Computed values

At the a collision-limit estimate on PBE0-D3(BJ) level, the gas-phase reaction LaCp2(OSiMe3) → LaCp2 + OSiMe3 (remark: not checked against measurements) shows a log10(k∞,max/s⁻¹) at 200 °C of -39.9, a log10(k∞,max/s⁻¹) at 300 °C of -29.8 and a log10(k∞,max/s⁻¹) at 400 °C of -22.6.
At the HSE06 (partly with r²SCAN force constants) + T-matrix and Boltzmann transport level, Mg on C's site in 4H-SiC [P63mc] (4H polytype, quasi-cubic (k) C site, charge +2, 2 unpaired electrons, Mg relaxed off the site, no free-carrier scattering, averaged over directions) (remark: the same calculation in r2SCAN missed its lab check on dopants that give free carriers; the defect's scattering is probably a little low; leaves out scattering by the defect's spin or reorientation; may not be converged in the phonon mesh; from a small supercell, whose images affect the defect strongly) shows a κph (T = 300 K, n_def = 1 × 10¹⁷ cm⁻³) of 468 W m⁻¹ K⁻¹, a phononic thermal conductivity at 300 K with 1 × 10¹⁸ defects per cubic centimeter of 447 W m⁻¹ K⁻¹, a phonon thermal conductivity at 300 K and a defect density of 1 × 10¹⁹ cm⁻³ of 344 W m⁻¹ K⁻¹ and a kph (300 K, defect conc. 1e20 cm⁻³) of 164 W m⁻¹ K⁻¹.